First-principles data

With HSE06@PBE, we obtain for ordered In0.25Ga0.5Al0.25P (Cm, monoclinic) (+2% biaxial strain in (010), no Poisson relaxation) a calculated direct band gap of 1.828 eV. Calculations on BaCd2Sb2 (P-3m1, trigonal) with r²SCAN (remark: doubtful: the gap is so narrow that the bands may be crossed or inverted) yield a calculated direct band gap of 0.120 eV.